{"formula": "CdZnTe₂(100) [zincblende (110)]/RbBr(100) heterostructure", "xc": "r2SCAN+rVV10 with HSE06 band edges", "valence offset (film less substrate) [eV]": 1.93, "conduction offset (film less substrate) [eV]": -1.90}
{"formula": "P-4m2 AlInP2(100) [zincblende (110)] on P-4m2 InGaP2(100) [zincblende (110)]", "xc": "r2SCAN+rVV10", "remark": "not checked against measurements", "valence offset (film less substrate) [eV]": -0.26, "conduction offset (film less substrate) [eV]": 0.16}